{"formula": "cubic CZr", "sg": "Fm-3m", "case": "Ni_C, chemical potentials bounded by the elemental phases or spontaneous vacancy formation, competing compounds not considered", "xc": "optB86b-vdW on r2SCAN geometries", "remark": "not checked against measurements", "Ni impurity formation energy in the Zr-rich limit, referenced to bulk Ni [eV]": 1.75, "Ni impurity formation energy in the C-rich limit, referenced to bulk Ni [eV]": 2.94}
{"formula": "cubic CHf", "sg": "Fm-3m", "case": "Mg_Hf", "xc": "RPBE on r2SCAN geometries", "remark": "not checked against measurements", "Mg impurity formation energy, referenced to bulk Mg and bulk Hf [eV]": 4.42}